{"formula": "CdZn4SSe4", "sg": "I-4m2, #119", "xc": "HSE12", "computed E_g^dir [eV]": 2.478, "orientationally averaged effective hole mass (harmonic average) [m0]": 0.351}